DFT results

| Compound | Space group | Theory | Result |
|---|---|---|---|
| LiBa2Ag3Sb4 | P-4m2 | r2SCAN+rVV10 | partial DOS of Ba 5d states at EF per eV and Ba atom 0.20; partial DOS of Ag 4d states at EF per eV and Ag atom 0.097; partial DOS of Sb 5s states at EF per eV and Sb atom 0.029; partial DOS of Sb 5p states at EF per eV and Sb atom 0.54 |
| Hf6Sn2Si | P-62m | r²SCAN | partial DOS of Hf 5d states at EF per eV and Hf atom 0.43; partial DOS of Sn 5s states at EF per eV and Sn atom 0.004; partial DOS of Sn 5p states at EF per eV and Sn atom 0.10; partial DOS of Si 3p states at EF per eV and Si atom 0.029 |
| Sc9In2Ga | P4/mmm | r²SCAN | partial DOS of Sc 3d states at EF per eV and Sc atom 0.68; partial DOS of In 5s states at EF per eV and In atom 0.003; partial DOS of In 5p states at EF per eV and In atom 0.15; partial DOS of Ga 4s states at EF per eV and Ga atom 0.003; partial DOS of Ga 4p states at EF per eV and Ga atom 0.16 |
| Ta2Ni21B6 | Fm-3m | r²SCAN | partial DOS of Ta 5d states at EF per eV and Ta atom 0.63; partial DOS of Ni 3d states at EF per eV and Ni atom 0.66; partial DOS of B 2p states at EF per eV and B atom 0.25 |
| ZrNi | Pmma | r²SCAN | partial DOS of Zr 4d states at EF per eV and Zr atom 0.52; partial DOS of Ni 3d states at EF per eV and Ni atom 0.32 |
| V3CrC | C2/m | r²SCAN | partial DOS of V 3d states at EF per eV and V atom 0.44; partial DOS of Cr 3d states at EF per eV and Cr atom 0.26; partial DOS of C 2p states at EF per eV and C atom 0.047 |
| La5Ir2Pt2 | Cmce | r²SCAN | partial DOS of La 5d states at EF per eV and La atom 0.60; partial DOS of La 4f states at EF per eV and La atom 0.063; partial DOS of Ir 5d states at EF per eV and Ir atom 0.14; partial DOS of Pt 5d states at EF per eV and Pt atom 0.091 |
| La2Pt4B | P21/m | r²SCAN | partial DOS of La 5d states at EF per eV and La atom 0.41; partial DOS of La 4f states at EF per eV and La atom 0.050; partial DOS of Pt 5d states at EF per eV and Pt atom 0.14; partial DOS of B 2p states at EF per eV and B atom 0.30 |
| Y5Pd4In | P4/mmm | r²SCAN | partial DOS of Y 4d states at EF per eV and Y atom 0.64; partial DOS of Pd 4d states at EF per eV and Pd atom 0.17; partial DOS of In 5s states at EF per eV and In atom 0.023; partial DOS of In 5p states at EF per eV and In atom 0.29 |
| La4GaSnO | Cmcm | r²SCAN | partial DOS of O 2p states at EF per eV and O atom 0.053 |
| CaLaAu | P-62m | r²SCAN | partial DOS of Ca 3d states at EF per eV and Ca atom 0.59; partial DOS of La 5d states at EF per eV and La atom 1.52; partial DOS of La 4f states at EF per eV and La atom 0.12; partial DOS of Au 5d states at EF per eV and Au atom 0.077 |
| MoNi12In3 | P4/mmm | r²SCAN | partial DOS of Mo 4d states at EF per eV and Mo atom 0.65; partial DOS of Ni 3d states at EF per eV and Ni atom 0.50; partial DOS of In 5s states at EF per eV and In atom 0.052; partial DOS of In 5p states at EF per eV and In atom 0.12 |
| NpSi | Pnma | r²SCAN | partial DOS of Np 6d states at EF per eV and Np atom 0.55; partial DOS of Np 5f states at EF per eV and Np atom 0.41; partial DOS of Si 3p states at EF per eV and Si atom 0.16 |
| Y4BiAs2Se | P2/m | r2SCAN+rVV10 | partial DOS of Y 4d states at EF per eV and Y atom 0.39; partial DOS of Bi 6s states at EF per eV and Bi atom 0.002; partial DOS of Bi 6p states at EF per eV and Bi atom 0.098; partial DOS of As 4s states at EF per eV and As atom 0.002; partial DOS of As 4p states at EF per eV and As atom 0.057; partial DOS of Se 4p states at EF per eV and Se atom 0.053 |
| Ni3AuN | Pm-3m | r²SCAN | partial DOS of Ni 3d states at EF per eV and Ni atom 0.99; partial DOS of Au 5d states at EF per eV and Au atom 0.095; partial DOS of N 2p states at EF per eV and N atom 0.45 |
| Nb6PtGa | I4/mmm | r²SCAN | partial DOS of Nb 4d states at EF per eV and Nb atom 0.85; partial DOS of Pt 5d states at EF per eV and Pt atom 0.53; partial DOS of Ga 4s states at EF per eV and Ga atom 0.045; partial DOS of Ga 4p states at EF per eV and Ga atom 0.53 |
| MgAu6Ge2 | C2/m | r²SCAN | partial DOS of Au 5d states at EF per eV and Au atom 0.076; partial DOS of Ge 4s states at EF per eV and Ge atom 0.073; partial DOS of Ge 4p states at EF per eV and Ge atom 0.40 |
| SrPd2Zn3 | Cmcm | r²SCAN | partial DOS of Sr 4d states at EF per eV and Sr atom 0.63; partial DOS of Pd 4d states at EF per eV and Pd atom 0.13; partial DOS of Zn 3d states at EF per eV and Zn atom 0.007 |
| Zr12AgIn3 | P4/mmm | r²SCAN | partial DOS of Zr 4d states at EF per eV and Zr atom 1.06; partial DOS of Ag 4d states at EF per eV and Ag atom 0.10; partial DOS of In 5s states at EF per eV and In atom 0.019; partial DOS of In 5p states at EF per eV and In atom 0.21 |
| Y5Ge2O12 | C2/m | r²SCAN | partial DOS of Y 4d states at EF per eV and Y atom 0.042; partial DOS of Ge 4s states at EF per eV and Ge atom 0.001; partial DOS of Ge 4p states at EF per eV and Ge atom 0.002; partial DOS of O 2p states at EF per eV and O atom 0.66 |
| GdOsB4 | Pbam | r²SCAN | partial DOS of Gd 5d states at EF per eV and Gd atom 0.14; partial DOS of Gd 4f states at EF per eV and Gd atom 0.029; partial DOS of Os 5d states at EF per eV and Os atom 0.34; partial DOS of B 2p states at EF per eV and B atom 0.070 |
| HfRhAl2 | Cmcm | r²SCAN | partial DOS of Hf 5d states at EF per eV and Hf atom 0.84; partial DOS of Rh 4d states at EF per eV and Rh atom 0.35; partial DOS of Al 3p states at EF per eV and Al atom 0.24 |
| Hg2V3Br8 | C2/m | r2SCAN+U+rVV10 | partial DOS of Hg 5d states at EF per eV and Hg atom 0.004; partial DOS of V 3d states at EF per eV and V atom 0.84; partial DOS of Br 4p states at EF per eV and Br atom 0.084 |
| Ca13Ir2 | P-1 | r²SCAN | partial DOS of Ca 3d states at EF per eV and Ca atom 0.56; partial DOS of Ir 5d states at EF per eV and Ir atom 0.098 |
| Zr5PdIn4 | P4/mmm | r²SCAN | partial DOS of Zr 4d states at EF per eV and Zr atom 0.93; partial DOS of Pd 4d states at EF per eV and Pd atom 0.31; partial DOS of In 5s states at EF per eV and In atom 0.018; partial DOS of In 5p states at EF per eV and In atom 0.14 |
| YNi2P2 | I4/mmm | r²SCAN | partial DOS of Y 4d states at EF per eV and Y atom 0.29; partial DOS of Ni 3d states at EF per eV and Ni atom 0.36; partial DOS of P 3p states at EF per eV and P atom 0.18 |
| Sc3Ir2In4 | P-6 | r²SCAN | partial DOS of Sc 3d states at EF per eV and Sc atom 0.50; partial DOS of Ir 5d states at EF per eV and Ir atom 0.36; partial DOS of In 5s states at EF per eV and In atom 0.019; partial DOS of In 5p states at EF per eV and In atom 0.28 |
| U2ScB6C3 | P6/mmm | r²SCAN | partial DOS of U 6d states at EF per eV and U atom 0.12; partial DOS of U 5f states at EF per eV and U atom 1.63; partial DOS of Sc 3d states at EF per eV and Sc atom 0.49; partial DOS of B 2p states at EF per eV and B atom 0.090; partial DOS of C 2p states at EF per eV and C atom 0.12 |
| Sc2RhCu | Fm-3m | r²SCAN | partial DOS of Sc 3d states at EF per eV and Sc atom 0.63; partial DOS of Rh 4d states at EF per eV and Rh atom 0.33; partial DOS of Cu 3d states at EF per eV and Cu atom 0.12 |
| ScHfCu2Ge2 | P3m1 | r²SCAN | partial DOS of Sc 3d states at EF per eV and Sc atom 0.68; partial DOS of Hf 5d states at EF per eV and Hf atom 0.87; partial DOS of Cu 3d states at EF per eV and Cu atom 0.11; partial DOS of Ge 4s states at EF per eV and Ge atom 0.009; partial DOS of Ge 4p states at EF per eV and Ge atom 0.15 |
| YbY2RhPd2Pb3 | Amm2 | r²SCAN | partial DOS of Yb 5d states at EF per eV and Yb atom 0.52; partial DOS of Yb 4f states at EF per eV and Yb atom 3.47; partial DOS of Y 4d states at EF per eV and Y atom 0.69; partial DOS of Rh 4d states at EF per eV and Rh atom 0.35; partial DOS of Pd 4d states at EF per eV and Pd atom 0.13; partial DOS of Pb 6s states at EF per eV and Pb atom 0.015 |
| Y6In2Ga | P-62m | r²SCAN | partial DOS of Y 4d states at EF per eV and Y atom 0.69; partial DOS of In 5s states at EF per eV and In atom 0.015; partial DOS of In 5p states at EF per eV and In atom 0.32; partial DOS of Ga 4s states at EF per eV and Ga atom 0.006; partial DOS of Ga 4p states at EF per eV and Ga atom 0.31 |